{"formula": "bixbyite yttrium oxide", "case": "migration of the C_O–V_O pair, path: the lowest for long-range travel, charge -2", "xc": "HSE06", "remark": "a rival form or path lies close; not checked against measurements", "migration volume (positive if pressure raises the barrier) [Å³]": 5.4, "slope of the migration barrier with tensile biaxial strain in the (001) plane (minimum over orientations) [meV/%]": -136, "slope of the migration barrier with tensile biaxial strain in the (001) plane (maximum over orientations) [meV/%]": 28, "slope of the migration barrier with tensile strain under uniaxial stress along [110] (minimum over orientations) [meV/%]": -103, "slope of the migration barrier with tensile strain under uniaxial stress along [110] (maximum over orientations) [meV/%]": 56}
{"formula": "rhombohedral lanthanum aluminate", "case": "diffusion of interstitial Zn, path: the lowest for long-range travel, charge +2", "xc": "PBEsol", "remark": "rough, as the host's stress is far from linear; not checked against measurements", "migration volume (positive if pressure raises the barrier) [Å³]": 3.2, "slope of the migration barrier with tensile biaxial strain in the (001) plane [meV/%]": -220, "slope of the migration barrier with tensile strain under uniaxial stress along [100] (minimum over orientations) [meV/%]": -330, "slope of the migration barrier with tensile strain under uniaxial stress along [100] (maximum over orientations) [meV/%]": 123}
{"formula": "cubic scandium oxide", "case": "diffusion of interstitial S, path: the lowest for long-range travel, charge +2", "xc": "r2SCAN", "remark": "a rival form or path lies close; not checked against measurements", "migration volume (positive if pressure raises the barrier) [Å³]": -1.3, "slope of the migration barrier with tensile biaxial strain in the (001) plane (minimum over orientations) [meV/%]": -142, "slope of the migration barrier with tensile biaxial strain in the (001) plane (maximum over orientations) [meV/%]": 274, "slope of the migration barrier with tensile strain under uniaxial stress along [110] (minimum over orientations) [meV/%]": -75, "slope of the migration barrier with tensile strain under uniaxial stress along [110] (maximum over orientations) [meV/%]": 109}
{"formula": "indium phosphide", "case": "diffusion of interstitial Ti, path: the lowest for long-range travel, charge +4", "xc": "r2SCAN", "remark": "this method missed its lab check", "migration volume (positive if pressure raises the barrier) [Å³]": 3.7, "slope of the migration barrier with tensile biaxial strain in the (001) plane [meV/%]": -14, "slope of the migration barrier with tensile strain under uniaxial stress along [110] (minimum over orientations) [meV/%]": -15, "slope of the migration barrier with tensile strain under uniaxial stress along [110] (maximum over orientations) [meV/%]": 1}
{"formula": "silver", "case": "migration of the Mn_Ag–V_Ag pair, path: the lowest for long-range travel", "xc": "PBEsol", "remark": "a rival form or path lies close; this method missed its lab check", "migration volume (positive if pressure raises the barrier) [Å³]": 3.1, "slope of the migration barrier with tensile biaxial strain in the (111) plane (minimum over orientations) [meV/%]": -33, "slope of the migration barrier with tensile biaxial strain in the (111) plane (maximum over orientations) [meV/%]": -18, "slope of the migration barrier with tensile strain under uniaxial stress along [100] (minimum over orientations) [meV/%]": -55, "slope of the migration barrier with tensile strain under uniaxial stress along [100] (maximum over orientations) [meV/%]": 22}
{"formula": "gallium arsenide", "case": "diffusion of interstitial Ar, path: the lowest for long-range travel, charge 0", "xc": "r2SCAN", "remark": "this method missed its lab check", "migration volume (positive if pressure raises the barrier) [Å³]": 4.8, "slope of the migration barrier with tensile biaxial strain in the (001) plane (minimum over orientations) [meV/%]": -33, "slope of the migration barrier with tensile biaxial strain in the (001) plane (maximum over orientations) [meV/%]": -21, "slope of the migration barrier with tensile strain under uniaxial stress along [110] (minimum over orientations) [meV/%]": -57, "slope of the migration barrier with tensile strain under uniaxial stress along [110] (maximum over orientations) [meV/%]": 36}
{"formula": "argutite (germanium dioxide)", "case": "migration of the Sn_Ge–V_Ge pair, path: the lowest for long-range travel along one line, charge -4", "xc": "HSE06", "remark": "a rival form or path lies close; not checked against measurements", "migration volume (positive if pressure raises the barrier) [Å³]": 0.4, "slope of the migration barrier with tensile biaxial strain in the (001) plane [meV/%]": -6, "slope of the migration barrier with tensile strain under uniaxial stress along [100] (minimum over orientations) [meV/%]": -119, "slope of the migration barrier with tensile strain under uniaxial stress along [100] (maximum over orientations) [meV/%]": 115}